Crystal, Symmetry, System, Method, Remark, Result
tetragonal V16PtAg8Ca3O48 (101), No. 75, -, r2SCAN, may be polar, specific surface energy 0.68 J/m^2
rhombohedral Gd5Ba2Sb3Te4, No. 166, -, r2SCAN, -, theoretical density 6.83 g cm⁻³; formation energy with respect to competing phases 39 meV per atom; cohesive energy Ec 4.55 eV per atom; Fermi-level density of states 0.34 per eV per atom
LiCu3AlSbO6, C2/c, -, r2SCAN, -, theoretical density 5.55 g cm⁻³; formation energy with respect to competing phases 4 meV per atom; cohesive energy Ec 4.68 eV per atom
orthorhombic Cu3Se2S (100), No. 63, -, r2SCAN, -, specific surface energy 0.41 J/m^2
monoclinic Ba3O7Te2, No. 13, -, r2SCAN, -, shear modulus 21 GPa; tensile modulus 54 GPa
trigonal Al3Si2AsS2 (11-20), No. 156, -, r2SCAN, -, specific surface energy 0.85 J/m^2
tetragonal Be2RaAs2, No. 139, -, r2SCANh, -, calculated minimum vertical gap between the valence and conduction bands 1.22 eV; calculated band gap in the presence of spin-orbit coupling 0.90 eV; theoretical density 6.34 g cm⁻³; formation energy with respect to competing phases -75 meV per atom
Zr2TaWC4, R-3m, -, r2SCAN, -, shear modulus 207 GPa; tensile modulus 502 GPa
orthorhombic CdHgSeS, No. 24, -, r2SCAN+rVV10, -, ionisation energy of a hydrogen-like donor 2.3 meV; orbit radius of a donor electron in the hydrogenic model 188.3 Å; total (electronic + ionic) dielectric constant ε0 for screening of a point charge 16.6
monoclinic AlGaMgAgLiS5, No. 4, S-site P, "the study of a defect (r2SCAN, against HSE06's band edges, with one trapped carrier's self-interaction removed)", -, ΔHf of the defect at EF = E_VBM + Eg/2 in its most favorable growth limit 1.62 eV
Mg3Pd2, P4/mbm, (201) surface, RPBE, relaxed again to a c axis 7% longer than its try's, ΔE_C (RPBE) 3.56 eV; energy of adsorption of CH3 (GGA-RPBE) 0.84 eV; RPBE adsorption energy of C relative to that of CH3 2.72 eV
MgSc2O4, Fd-3m, -, HSE06, -, magnetization M 0.00 μB/atom